{"compound": "Mg2LaScMn4Al2", "space_group": "No. 21", "method": "r2SCAN", "density of states within about 0.4 eV of the Fermi level [states/eV per atom]": 0.701, "spin polarisation near the Fermi level [%]": -25.56, "largest spin moment on one atom [μB]": 2.214}
{"compound": "HfSnGe2O8", "space_group": "No. 65", "method": "LDA", "volume [Å³/atom]": 10.6}
{"compound": "PbGeTe3", "space_group": "No. 162", "method": "HSE06", "calculated band gap [eV]": 0.00}
{"compound": "BaCu3O4", "space_group": "No. 65", "system": "+1.5% [001] uniaxial strain", "method": "sX-LDA", "remark": "doubtful", "net moment [μB/atom]": 0.12}
{"compound": "Zn3AsCl2I", "space_group": "Pm", "system": "on the lattice of Zn3PCl2I", "method": "r2SCAN", "static permittivity": 8.3}
{"compound": "InB2AlSb4", "space_group": "No. 160", "method": "PBEsol", "volume [Å³/atom]": 24.3}
{"compound": "Sr2CdSb2", "space_group": "No. 36", "method": "PBEsol", "volume [Å³/atom]": 32.6}
{"compound": "SnSi5C6", "space_group": "P1", "method": "LDA", "calculated band gap [eV]": 0.28}
{"compound": "RbK4AgSb2", "space_group": "No. 166", "method": "PBEsol", "bulk modulus [GPa]": 16}
{"compound": "Mg2Pt2Ga", "space_group": "No. 12", "method": "HSE06", "density of states within about 0.4 eV of the Fermi level [states/eV per atom]": 0.271}
{"compound": "T2-MgAl2C2", "space_group": "No. 164", "method": "PBEsol", "energy of formation [eV/atom]": -0.09}
{"compound": "KCdP", "space_group": "No. 194", "method": "PET-OMat-S (machine-learned potential)", "bulk modulus [GPa]": 28}